{"formula": "N dangling bond (backed by two Ga and one Al) near the interface of Si3N4 on the polar faces of Al0.25Ga0.75N", "case": "0.9 Å into the Al0.25Ga0.75N from interface 2, the N face, (000-1), of Al0.25Ga0.75N against Si3N4, total charge 0, reaction: N-H + H′2 → N-H′ + HH′", "xc": "r2SCAN+rVV10", "remark": "one path at one site in one model; not checked against measurements", "E(initial) w.r.t. isolated passivated site (q = 0) + gas-phase H2 [eV]": 0.02, "transition-state energy relative to the isolated neutral passivated site and gas-phase H2 [eV]": 2.10, "final-state energy relative to the isolated neutral passivated site and gas-phase H2 [eV]": 0.01}
{"formula": "Si₂Ge≡Si• centre near the HfO2/SiO2/Si0.75Ge0.25(001) interface, Si0.75Ge0.25 pseudomorphically strained to Si", "case": "0.4 Å into the Si0.75Ge0.25 from interface 1, the upper (001) face of Si0.75Ge0.25 against SiO2, total charge 0, reaction: Si-H + H′2 → Si-H′ + HH′", "xc": "r2SCAN meta-GGA", "remark": "one path at one site in one model; the same calculation in HSE06 missed its lab check", "E(initial) w.r.t. isolated passivated site (q = 0) + gas-phase H2 [eV]": -0.26, "final-state energy relative to the isolated neutral passivated site and gas-phase H2 [eV]": 0.09}
{"formula": "Ge dangling-bond defect of the Ge_2O≡Ge type near the interface of Al2O3 on Ge(001)", "case": "0.3 Å into the Ge from interface 2, the lower (001) face of Ge against Al2O3, total charge 0, reaction: Ge-H + H′2 → Ge-H′ + HH′", "xc": "RPBE", "remark": "one path at one site in one model; not checked against measurements", "E(initial) w.r.t. isolated passivated site (q = 0) + gas-phase H2 [eV]": 0.71, "final-state energy relative to the isolated neutral passivated site and gas-phase H2 [eV]": 0.71}
{"formula": "a Ge dangling bond (backed by two Si and one Ge) near the interface of SiO2 on relaxed Si0.5Ge0.5(001)", "case": "0.9 Å into the Si0.5Ge0.5 from interface 1, total charge 0, reaction: Ge-H + H′2 → Ge-H′ + HH′", "xc": "r2SCAN meta-GGA", "remark": "one path at one site in one model; the same calculation in HSE06 missed its lab check", "E(initial) w.r.t. isolated passivated site (q = 0) + gas-phase H2 [eV]": 0.00, "final-state energy relative to the isolated neutral passivated site and gas-phase H2 [eV]": 0.00}